Calculated properties

According to rev-vdW-DF2, H penetration into Cu(111) (2.0 H atoms/nm², from its most stable site on the surface to that up to 2.15 Å deep) has an overall barrier (without zero-point energy) of 0.75 eV, a zero-point correction to the barrier of 0 eV and a rate prefactor (300 °C) of 9e+12 s⁻¹.
According to r2SCAN+rVV10, the etch step *MoOCl2 + *Cl → MoOCl3(g) (the Mo is an adatom, and takes Cl from the terrace) on (110) surface of molybdenum carrying 5.4 Cl per nm² on the terrace (1.12 nm² cell) (remark: not checked against measurements; the open-shell product is less sure; the saddle may be that of another motion) has an overall barrier (largest rise from any state to a later one, desorption included) of 5.08 eV.